{"formula": "Na3ClI2", "sg": "P-3m1", "case": "neutral Cl vacancy, 24-atom cell", "xc": "PBE", "remark": "doubtful: the moment doesn't fit the electron count, so bands are partly filled on this k-mesh", "M_tot per cell [Bohr magnetons]": 0.889, "maximum atom-resolved spin moment [Bohr magnetons]": 0.010}
{"formula": "monoclinic C₆Si₅Sn", "sg": "Cm, No. 8", "xc": "PBE", "remark": "doubtful", "reciprocal of the direction-averaged inverse hole effective mass [m_0]": 0.725}
{"formula": "monoclinic CN₃Nb₂V₂", "sg": "Cm, No. 8", "xc": "PBE", "average volume per atom [A^3/atom]": 10.1}
{"formula": "rhombohedral GaHg₂Pb₂Pt", "sg": "R3̄m, No. 166", "xc": "LDA", "density of electronic states g(E) within roughly 0.4 eV on either side of the Fermi level [states/eV per atom]": 0.375}
{"formula": "TiNbSi4", "sg": "F222", "xc": "PET-OMAD-S (machine-learned potential)", "lowest q = 0 optical phonon frequency ν_opt (minus sign if imaginary) [1/cm]": 177.9}
{"formula": "orthorhombic Al₂AsGaP₂ (010)", "sg": "Imm2, No. 44", "case": "film thickness 3.9 Å", "xc": "HSE06@PBE", "theoretical minimum vertical band gap [eV]": 2.874}
{"formula": "antifluorite dicalcium germanide", "case": "neutral interstitial Ca, calculated in a cell of 48 atoms", "xc": "r²SCAN", "remark": "doubtful: the moment doesn't fit the electron count, so bands are partly filled on this k-mesh", "M_tot per cell [Bohr magnetons]": 1.25, "maximum atom-resolved spin moment [Bohr magnetons]": 0.024}
{"formula": "orthorhombic B₃NP₂", "sg": "Cmc2₁, No. 36", "case": "substitutional O impurity at the P site, 1 out of 16", "xc": "PBEsol", "theoretical largest E_g near the Fermi energy [eV]": 1.058, "theoretical HOMO-LUMO energy gap ΔE_HL [eV]": 0.083}